DFT results

Cs4IF3 (space group Pm-3m) by LDA -> K<sub>0</sub> 19 GPa
NaScBi<sub>2</sub>O<sub>6</sub> (space group R3), biaxially strained by -3% in the (0001) plane by r2SCAN -> lattice constant a 5.436 Å, lattice parameter c 16.01 Å, volumetric mass density 7.078 g/cc, avg. NN distance r<sub>NN</sub> 2.106 Å, shortest Bi nearest-neighbour distance 2.062 Å, maximum first-shell bond length around bismuth 2.458 Å